## GeMg2Se4 (space group Fd-3m)
SevenNet-0 (machine-learned potential) results
incompressibility: 61 GPa

## C4FeHgN4S4 (space group I-4)
WC results
remark: doubtful: it includes the strain energy of another functional's geometry
formation energy: 0.2 eV per atom

## Zn4AlGaO7 (space group P63/mmc), +3% biaxial strain in the (0001) plane, other dimensions held
PBEsol+D3 results
calculated smallest direct gap: 1.263 eV

## CuRh8 (space group I4/mmm)
vdW-DF2 results
mean atomic volume: 15 Å³/atom

## Co3Fe3Mn (space group Fmm2)
r2SCAN results
magnetization M: 2.4 μB/atom

## CdZn3S2Se2 (space group Pmm2)
r2SCAN results
polycrystalline shear wave velocity: 2.338 km/s
elastic-constant Debye temperature T_D: 276.4 K

## Ag3GeF7 (space group R3m), on the lattice of Ag3TiF7
r²SCANh results
energy at which optical absorption first reaches 10 per micrometre: 4.072 eV
R at 589 nm: 7.294 %
refractive index at 589 nm: 1.740
k at 589 nm: 0.000
refractive index at 193 nm: 1.572
k at 193 nm: 0.310

## BaAuZn2Si (space group I4mm)
PBEsol results
remark: without LO-TO splitting
ω_max(Γ): 263 cm⁻¹

## HfSnSe4 (space group P-3m1), +2% biaxial strain in the (0001) plane, other dimensions held
rev-vdW-DF2 results
calculated smallest direct gap: 0.968 eV

## Ag2Ca3Ir2N2Sr (space group Fmmm)
r2SCAN results
mean atomic volume: 20 Å³/atom

## O4TiV (space group I-4m2)
PBEsol results
magnetization M: 0.2 μB/atom

## Cd2SSe5Zn4 (space group Cm)
r2SCAN results
formation energy: -0.8 eV per atom